## CsKRb2Mg4Bi4 (I4mm), lattice parameters set to CsKRb2Mg4Sb4 values
r2SCAN+D3(BJ)-ATM+SOC results
theoretical minimum vertical band gap: 0.623 eV

## Cu2SiO4 (I-42d), +1.6% (001) biaxial strain
LDA+U results
net spin moment: 0.29 μB/atom

## ZnSnAsSb (R3m)
HSE06 results
theoretical bandgap energy: 0.46 eV

## ScCuOS (P4/nmm)
PET-OMat-S (machine-learned potential) results
elastic constant C44: 2.79 GPa
polycrystalline Poisson's ratio ν (Hill average): 0.404
polycrystalline longitudinal sound velocity: 5.124 km s⁻¹
S-wave velocity of the polycrystalline material: 2.053 km s⁻¹
Debye temperature derived from elastic moduli: 288.7 K

## Fe3PbSn2 (P6/mmm)
MACE-MPA-0 (machine-learned potential) results
remark: not the ground state
elastic constant C44: 49.19 GPa
polycrystalline Poisson's ratio ν (Hill average): 0.288
polycrystalline longitudinal sound velocity: 4.297 km s⁻¹
S-wave velocity of the polycrystalline material: 2.346 km s⁻¹
Debye temperature derived from elastic moduli: 294.6 K

## B2Cl3I3 (P-6), pressure: 1 GPa
HSE06+D3 results
theoretical bandgap energy: 3.51 eV

## YPdGa6 (P4/mmm)
r²SCAN results
bulk elastic modulus: 89 GPa

## CoPt7Ge2 (Cm)
PBEsol results
remark: doubtful
density of states within about 0.2 eV of the Fermi energy: 0.770 states/eV per atom